Computed values

Hf3CoNi2P3 (space group Amm2)
functional: r2SCAN
remark: doubtful: it includes the strain energy of another functional's geometry
E_form: -1.04 eV/atom

MnFe2NiO6 (space group P-1)
functional: PBE+U
E_form: -1.51 eV/atom